DFT results

r²SCAN gives Mg2Rh5AgB2 (No. 127) a mean atoms-in-molecules (AIM) basin volume for Mg of 5.6 Å^3, a mean atoms-in-molecules (AIM) basin volume for Rh of 18.5 Å^3, a mean atoms-in-molecules (AIM) basin volume for Ag of 15.5 Å^3 and a mean atoms-in-molecules (AIM) basin volume for B of 7.1 Å^3. r2SCAN+rVV10 predicts that BaAuBi (No. 194) has a mean atoms-in-molecules (AIM) basin volume for Ba of 28.2 Å^3, a mean atoms-in-molecules (AIM) basin volume for Au of 31.6 Å^3 and a mean atoms-in-molecules (AIM) basin volume for Bi of 37.0 Å^3. r2SCAN+rVV10 predicts that NpOI (P4/nmm) has a mean atoms-in-molecules (AIM) basin volume for Np of 19.9 Å^3, a mean atoms-in-molecules (AIM) basin volume for O of 11.9 Å^3 and a mean atoms-in-molecules (AIM) basin volume for I of 42.4 Å^3. r²SCAN predicts that MgIn2F4 (No. 15) has a mean atoms-in-molecules (AIM) basin volume for Mg of 4.5 Å^3, a mean atoms-in-molecules (AIM) basin volume for In of 26.8 Å^3 and a mean atoms-in-molecules (AIM) basin volume for F of 14.6 Å^3. r²SCAN predicts that Sr2Au2Al (No. 15) has a mean atoms-in-molecules (AIM) basin volume for Sr of 20.8 Å^3, a mean atoms-in-molecules (AIM) basin volume for Au of 35.1 Å^3 and a mean atoms-in-molecules (AIM) basin volume for Al of 20.3 Å^3. r²SCAN gives FeSbAs (No. 14) a mean atoms-in-molecules (AIM) basin volume for Fe of 12.1 Å^3, a mean atoms-in-molecules (AIM) basin volume for Sb of 23.0 Å^3 and a mean atoms-in-molecules (AIM) basin volume for As of 20.2 Å^3. r²SCAN predicts that SrBe13 (Fm-3c) has a mean atoms-in-molecules (AIM) basin volume for Sr of 16.3 Å^3 and a mean atoms-in-molecules (AIM) basin volume for Be of 9.6 Å^3. r2SCAN+rVV10 gives Ca8As5At (No. 82) a mean atoms-in-molecules (AIM) basin volume for Ca of 14.8 Å^3, a mean atoms-in-molecules (AIM) basin volume for As of 41.3 Å^3 and a mean atoms-in-molecules (AIM) basin volume for At of 44.8 Å^3. r²SCAN gives TaIr2Pd (P4/mmm) a mean atoms-in-molecules (AIM) basin volume for Ta of 11.7 Å^3, a mean atoms-in-molecules (AIM) basin volume for Ir of 16.9 Å^3 and a mean atoms-in-molecules (AIM) basin volume for Pd of 14.2 Å^3. r²SCAN gives Pd8Ga2Sn (No. 71) a mean atoms-in-molecules (AIM) basin volume for Pd of 16.6 Å^3, a mean atoms-in-molecules (AIM) basin volume for Ga of 11.7 Å^3 and a mean atoms-in-molecules (AIM) basin volume for Sn of 15.2 Å^3. r²SCAN gives Cs2ReF7 (No. 15) a mean atoms-in-molecules (AIM) basin volume for Cs of 35.0 Å^3, a mean atoms-in-molecules (AIM) basin volume for Re of 9.7 Å^3 and a mean atoms-in-molecules (AIM) basin volume for F of 15.0 Å^3. r2SCAN+rVV10 gives C3H8Cl4N2O2W (No. 14) a mean atoms-in-molecules (AIM) basin volume for N of 13.4 Å^3, a mean atoms-in-molecules (AIM) basin volume for H of 5.8 Å^3, a mean atoms-in-molecules (AIM) basin volume for W of 10.3 Å^3, a mean atoms-in-molecules (AIM) basin volume for C of 7.4 Å^3, a mean atoms-in-molecules (AIM) basin volume for O of 14.8 Å^3 and a mean atoms-in-molecules (AIM) basin volume for Cl of 30.3 Å^3.